First-principles data

Formula, Symmetry, Case, Theory, Remark, Result
alpha-Al2O3, R-3c, "Os_Al, charge -2, spin 1/2, about C1 symmetry, nucleus: Al with 6 O at 1.79 to 2.15 Å, 2.59 Å from the atom with the most spin", r2SCAN on HSE06 geometries, this charge is never the stable one, e²qQ/h of ²⁷Al -3.21 MHz; net spin within the atom's Voronoi cell 0.025 electrons
wurtzite AlN, -, "Sc_Al–Ca_Al, charge +1, spin 1, about Cs symmetry, nucleus: Al with 4 N at 1.85 to 1.94 Å, 1.94 Å from the atom with the most spin, mean of 2 alike", HSE06, -, e²qQ/h of ²⁷Al 9.54 MHz; η 0.52; net spin within the atom's Voronoi cell -0.001 electrons; site-projected net spin of s character (PAW sphere) -0.002 electrons; l = 1 component of the spin population in the atom's PAW sphere -0.005 electrons; atomic d spin population ρd (PAW sphere) 0.003 electrons